SiC (R-3m), Ga substituting for Si, 1 in 14
functional: WC
remark: doubtful: it includes the strain energy of another functional's geometry
substitution energy: 1.40 eV

HgS (mercury sulfide) (P6₃mc, no. 186)
functional: revTPSS
remark: doubtful: it includes the strain energy of another functional's geometry
formation energy: -0.07 eV/atom
expt.: HgS (P3121): formation enthalpy -58.16 kJ/mol (298 K, red form)

Al₃As₂Sb (P3m1, no. 156)
functional: HSE06@PBE
calculated band gap: 1.34 eV

AlGaCu₂O₄ (P6̄m2, no. 187)
functional: DFT-PBE
shear modulus (Hill average): 67.61 GPa
Young's modulus (Hill average): 177.6 GPa
elastic constant C11: 250.3 GPa
elastic constant C12: 76.86 GPa

Ta₂O₅ (tantalum pentoxide) (Cmmm, no. 65), (010) face, 13.0 Å thick film
functional: DFT-r2SCAN
electron affinity: 4.49 eV
expt.: Ta2O5 (phase not stated): electron affinity 3.3 eV

GaInP₂ (P3m1, no. 156), neutral Ga vacancy (V_Ga), 36 atoms per supercell
functional: DFT-PBEsol
mean outward shift of the defect site's first shell of neighbours: -0.174 Å
largest shift of a host atom: 0.521 Å

PtPd3Ni2Si3 (Amm2)
functional: DFT-PBEsol
density of states within about 0.4 eV of the Fermi level: 0.231 states/eV per atom

AlGaP₂ (P4̄m2, no. 115), (100) face, 13.6 Å thick film
functional: DFT-PBEsol
remark: doubtful: it includes the strain energy of another functional's geometry
surface energy: 0.98 J/m2

In2TeSe (Cm), sheet, 2 layers
functional: r2SCAN+D3(BJ)
mean distance to the nearest neighbour: 2.710 Å
height between the outermost atoms: 14.48 Å
mean spacing of the layers: 8.781 Å

MoTiC (P3m1, no. 156), neutral C vacancy (V_C), 27-atom supercell, referenced to the pure elements
functional: DFT-PBE
remark: doubtful: it includes the strain energy of another functional's geometry
formation energy: 2.15 eV

GeSb₂Se₂Te₂ (R3m, no. 160), free-standing 2D crystal, 1 layer thick
functional: DFT (LDA)
remark: doubtful: it includes the strain energy of another functional's geometry
formation energy: -0.08 eV/atom

spinel cadmium ferrite (Fd3̄m, no. 227)
functional: MACE-MPA-0 (machine-learned potential)
volume: 12.4 Å³/atom

SnC, sheet
functional: DFT-PBEsol
calculated band gap: 1.15 eV

CoB4 (Pnnm), (010) surface, 5.3 Å film
functional: DFT-PBE
work function: 5.57 eV

LaYO₃ (lanthanum yttrium oxide) (P3m1, no. 156), (112̄0) face, 7.6 Å thick film
functional: DFT-PBEsol
surface energy: 1.15 J/m2

MnP-type palladium monosilicide (Pnma, no. 62), (100) face, 11.1 Å thick film
functional: rev-vdW-DF2
work function: 5.06 eV

Sn₂ZrS₃Se₃ (Cm, no. 8), free-standing 2D crystal, 1 layer thick
functional: r2SCAN+D3(BJ)
formation energy: -0.79 eV/atom

SrLiN (P4₂/mmc, no. 131), neutral N self-interstitial (Nᵢ), 24 atoms per supercell
functional: DFT-PBE
net spin moment of the cell: 1 μB
largest spin moment on one atom: 0.150 μB

NbSTe (R3m, no. 160), free-standing 2D crystal, 3 layers thick
functional: vdW-DF-C09
density of states within about 0.2 eV of the Fermi level: 1.115 states/eV per atom

MgPbO2 (P4/nmm), (100) surface, 4.0 Å film
functional: DFT-PBEsol
ionization energy: 4.79 eV

chalcopyrite CuInS2 (I-42d), Mn substituting for Cu, 1 in 8
functional: DFT-PBE
remark: doubtful: the moment doesn't fit the electron count, so bands are partly filled on this k-mesh
net spin moment of the cell: 4.666 μB
largest spin moment on one atom: 3.856 μB

Al₂CO (aluminum monoxycarbide) (P6̄m2, no. 187), neutral C vacancy (V_C), 32 atoms per supercell
functional: r2SCAN+rVV10
remark: doubtful: the moment doesn't fit the electron count, so bands are partly filled on this k-mesh
net spin moment of the cell: 1.125 μB
largest spin moment on one atom: 0.091 μB

AlTiO₃ (R3c, no. 161)
functional: DFT (LDA)
remark: doubtful: it includes the strain energy of another functional's geometry
energy of mixing from Al2O3 and Ti2O3 in the R-3c structure: 157.7 meV/atom

FeAl2O4 (I41/amd), Ag substituting for Fe, 1 in 4
functional: DFT-PBEsol
net spin moment of the cell: 4.012 μB
largest spin moment on one atom: 3.688 μB